DFT results

compound, symmetry, case, functional, remark, surface energy [J/m2]
Ta2Ru, P4/mmm, "(110) surface, 9.0 Å film", LDA, doubtful: it includes the strain energy of another functional's geometry, 2.74